{"compound": "Sc at the (221)[1-10] Σ9 STGB of bcc Mo", "system": "areal solute density 1.12 atoms/nm²", "method": "GGA-PBEsol", "remark": "the same calculation in r2SCAN missed its lab check", "segregation energy from its most stable site in bulk Mo (negative if bound) (most stable site) [eV]": -1.18}